Calculated properties

Calculations on the noncentrosymmetric orthorhombic Pca2₁ polymorph of HfO2 (pinned to the (001) surface mesh of the polar phase at +1% biaxial strain, own lowest-energy film orientation) with RPA@r2SCAN on r2SCAN+rVV10 geometries (remark: not checked against measurements) yield a ΔE relative to the polar Pca2_1 film of -4.7 meV per formula unit.